Computed values

Formula & Symmetry & System & Theory & Remark & Result \\
\hline
Ag3 La1 Zn2 & P6/mmm & neutral $\mathrm{V_{La}}$, 36 atoms per supercell & HSE06 & - & density of states N(E) averaged over approximately E$_{F}$ ± 0.4 eV 0.449 states/eV per atom \\
MgTi2Pt2 & P4/mbm & - & PBEsol+DMFT & - & largest persistent d-electron local moment in the paramagnet 0.128 μB; max. d-shell μ$_{inst}$ 1.623 μB; quasiparticle mass enhancement factor m*/m$_{b}$ 1.144 \\
YSc3Al2N6 & C2/m & neutral N vacancy (next to 2 Al and 4 Sc), 36-atom cell, from the pure elements & SevenNet-l3i5 (machine-learned potential) & - & formation energy E$_{f}$ 3.1 eV \\
Co1 O3 Pd1 & R$\bar{3}$ & neutral $\mathrm{V_{Pd}}$, 40-atom supercell, referenced to the pure elements & HSE06 & doubtful: it includes the strain energy of another functional's geometry & formation energy E$_{f}$ -1.2 eV \\
Sc4Rh3Cu & P4/mmm & (110) surface, 6.7 Å film & HSE06 & - & theoretical E$_{g}$ 0.0 eV \\
Ga1 In1 Te3 & P1 & neutral $\mathrm{Ga_{In}}$, 30-atom supercell, referenced to the pure elements & mBEEF & doubtful: it includes the strain energy of another functional's geometry & formation energy E$_{f}$ 0.1 eV \\
Cd2 O1 Rb2 Se2 & C2/m & neutral $\mathrm{V_{Cd}}$, 28 atoms per supercell & r2SCAN & doubtful: the moment doesn't fit the electron count, so bands are partly filled on this k-mesh & total spin magnetic moment of the cell 1.328 μB; maximum atom-resolved spin moment 0.780 μB \\
ZrCoZn & P31m & - & PBEsol & - & density of states N(E) averaged over approximately E$_{F}$ ± 0.4 eV 0.851 states/eV per atom \\